{"formula": "TiCuAl", "sg": "#38", "xc": "r2SCAN meta-GGA", "volume [Å³ per atom]": 14.5}